First-principles data

r2SCAN predicts that ScMg2Ag (space group F-43m) has a 3d-projected local density of states at the Fermi level per eV per scandium atom of 1.34 and a 4d-projected local density of states at the Fermi level per eV per silver atom of 0.041.

r2SCAN gives BaCa4Si3 (space group P4/mmm) a heat of formation of -0.47 eV atom⁻¹.

r2SCAN predicts that tetragonal ThTiAsO (space group P4/nmm) has a principal EFG component Vzz at the O site of 0.76 ×10²¹ V/m², a ηQ(O) of 0.09, a magnitude of the O quadrupole coupling constant of 0.474 MHz and a highest nuclear quadrupole resonance frequency of oxygen of 0.142 MHz.

r2SCAN predicts that Ta2WGe6 (space group C222) has a second-order elastic constant C44 of 119 GPa, a second-order elastic constant C55 of 119 GPa and a second-order elastic constant C66 of 115 GPa.

r2SCAN predicts that tetragonal TiMn2C (space group P4/nmm) has a total magnetic moment per atom of 0.03 μ_B/atom.

r²SCAN+rVV10 shifted to the HSE06 gap predicts that triclinic Cs7NbIn3As5 (space group P-1) has a theoretical optical absorption onset relative to Eg of 0.06 eV, a lowest photon energy with direct absorption coefficient α_dir ≥ 10 μm⁻¹ of 2.04 eV, an α at 589 nm (direct transitions only) of 11 per μm and a maximum theoretical PV efficiency for a 0.5-micrometer-thick absorber (direct absorption only) of 27.1 %.

r2SCAN predicts that rhombohedral RbLi6BiO6 (space group R-3m) has a modulus of elasticity in shear of 53.9 GPa, an elastic modulus of 135 GPa, a negative ratio of transverse to axial strain of 0.25, a ρ of 4.75 g cm⁻³, a bulk modulus under hydrostatic loading of 89.1 GPa and a universal anisotropy of 0.42.

r2SCAN gives orthorhombic Rh2SnSb (space group Pmc2_1) an optical reflectivity R at 450 nm of 47 %, an optical reflectivity R at 550 nm of 51 %, an optical reflectivity R at 633 nm of 54 % and an optical reflectivity R at 650 nm of 54 %.

r2SCAN gives Ni2IrZn3 (space group P-3m1) an ε2^inter(0.5 eV) of 47, an ε2^inter(0.75 eV) of 42, an ε2^inter(1 eV) of 36, an ε2^inter(1.25 eV) of 31, an ε2^inter(1.5 eV) of 28 and an ε2^inter(2 eV) of 18.

r2SCAN predicts that Rb3K(TeO3)2 (space group P-3m1) has a V/N of 22.4 Å³ per atom.

r²SCAN+U+rVV10 predicts that CsYVBr6 (space group P312) has a density-of-states mass of conduction electrons of 5.6 mₑ, a conduction band effective density of states Nc at 300 K of 3.3e+20 cm^-3, an energy of the next same-spin conduction band above the lowest conduction band of 0.00 eV, an energy separation to the opposite-spin conduction band minimum of 0.05 eV, a mh* of 33 mₑ and a DOS effective mass m*_DOS (holes) of 13 mₑ.

r²SCAN+rVV10 gives C15H12FN3O2 (space group P-1) a principal EFG component Vzz at the F site of 27.3 ×10²¹ V/m² and a ηQ(F) of 0.19.

r2SCAN gives hexagonal Sc4GaC2Bi (space group P-6m2) a modulus of elasticity in shear of 61.2 GPa, an elastic modulus of 152 GPa, a negative ratio of transverse to axial strain of 0.24, a ρ of 5.56 g cm⁻³, a bulk modulus under hydrostatic loading of 96.4 GPa and a universal anisotropy of 0.14.

r2SCAN predicts that tetragonal Hf2MoAu (space group P4/mmm) has a 5d-projected local density of states at the Fermi level per eV per hafnium atom of 0.66, a 4d-projected local density of states at the Fermi level per eV per molybdenum atom of 0.82 and a 5d-projected local density of states at the Fermi level per eV per gold atom of 0.13.

r2SCAN predicts that Sc4Mg3Rh (space group P4/mmm) has a theoretical VBM–CBM gap of 0.00 eV.

r2SCAN predicts that Mg3IrPt2In3 (space group P-62m) has an ε2^inter(0.5 eV) of 78, an ε2^inter(0.75 eV) of 43, an ε2^inter(1 eV) of 31, an ε2^inter(1.25 eV) of 30, an ε2^inter(1.5 eV) of 28 and an ε2^inter(2 eV) of 14.